DFT results

Crystal & Symmetry & System & Theory & Remark & ²⁹Si A-tensor principal component of least magnitude [MHz] & ²⁹Si principal hyperfine coupling constant (intermediate in magnitude) [MHz] & ²⁹Si HF tensor principal value A$_{ii}$ (largest in magnitude) [MHz] \\
\hline
4H-SiC & P63mc & F on C's site next to a vacancy of Si, 4H polytype, charge -2, spin 1/2, on the hexagonal site of Si and the quasi-cubic site of C, about C1 symmetry, nucleus: Si with 4 C at 1.83 to 1.91 Å, 1.83 Å from the atom with the most spin & HSE06 hybrid DFT & the isotropic part lacks core polarization & 30.6 & 31.0 & 33.1 \\
β-Si$_{3}$N$_{4}$ & P6$_{3}$/m, #176 & nitrogen self-interstitial, charge 0, spin 1/2, about Cs symmetry, nucleus: Si with 4 N at 1.72 to 1.74 Å, 4.25 Å from the atom with the most spin, mean of 2 alike & HSE06 hybrid DFT & the isotropic part lacks core polarization & -5.24 & -5.30 & -7.40 \\
diamond cubic Si & Fd-3m & interstitial Os, charge 0, spin 1, about Td symmetry, nucleus: Si with 4 Si at 2.35 to 2.39 Å and 1 Os at 2.71 Å, 2.71 Å from the atom with the most spin, mean of 6 alike & HSE06 hybrid DFT & rough, as it's sensitive to the k-mesh; the isotropic part lacks core polarization & 6.03 & 6.05 & 7.48 \\
zinc-blende SiGe & F-43m & vacancy of Si next to interstitial H, an ordered alloy, charge -2, spin 1/2, about Cs symmetry, nucleus: Si with 4 Ge at 2.41 to 2.47 Å, 2.47 Å from the atom with the most spin, mean of 2 alike & HSE06 hybrid DFT & the isotropic part lacks core polarization & -47.0 & -49.1 & -69.5 \\